Crystal	System	Theory	Remark	Surface density of contacts between the film's Zr and the electrode's Pt [per nm²]	d_min(Zr_film–Pt_electrode) [angstrom]	Mean interfacial bond length between film Zr and electrode Pt [angstrom]
short-circuited Pt(111)/Hf0.5Zr0.5O2(111)/Pt(111) capacitor with the film in the ferroelectric Pca2_1 phase	6 cation planes thick, ordered alloy, fcc Pt strained to fit the film, abrupt single-domain model, polarization counted from cubic fluorite, with Al in place of all the outermost cations and 1/2 O removed for each outermost cation at its top interface, polarized toward the top interface, at the interface that the polarization points away from	r²SCAN+rVV10	not checked against measurements; an electrode reconstructed	11.0	3.15	3.43